Simulation summary

When Hf4InSiC2 (space group P-6m2, no. 187) is calculated with DFT (r2SCAN), the Re ε_r at 633 nm wavelength is -1.9 and the absorptive part ε_2 of the complex permittivity for 633 nm light is 20.

When Fe3Sn2Ge (space group P6/mmm, no. 191) is calculated with DFT (r2SCAN), the Re ε_r at 633 nm wavelength is -1.3 and the absorptive part ε_2 of the complex permittivity for 633 nm light is 16.

We ran DFT (r2SCAN) on Sr3Au2Zn9 (space group Immm, no. 71) and found that its Re ε_r at 633 nm wavelength is -11 and its absorptive part ε_2 of the complex permittivity for 633 nm light is 15.

When NaAuP (space group C2/m) is calculated with DFT (r2SCAN), the Re ε_r at 633 nm wavelength is 10 and the absorptive part ε_2 of the complex permittivity for 633 nm light is 8.5.

We ran DFT (r2SCAN) on ScIr2Si2 (space group I4/mmm) and found that its Re ε_r at 633 nm wavelength is 4.3 and its absorptive part ε_2 of the complex permittivity for 633 nm light is 15.

When Y2Pd5Cu2Zn (space group P4/mbm, no. 127) is calculated with DFT (r2SCAN), the Re ε_r at 633 nm wavelength is -5.6 and the absorptive part ε_2 of the complex permittivity for 633 nm light is 23.

When Zr6MoIr5 (space group Cmmm, no. 65) is calculated with DFT (r2SCAN), the Re ε_r at 633 nm wavelength is 2.2 and the absorptive part ε_2 of the complex permittivity for 633 nm light is 23.

When BaZn11 (space group I4_1/amd, no. 141) is calculated with DFT (r2SCAN), the Re ε_r at 633 nm wavelength is -22 and the absorptive part ε_2 of the complex permittivity for 633 nm light is 44.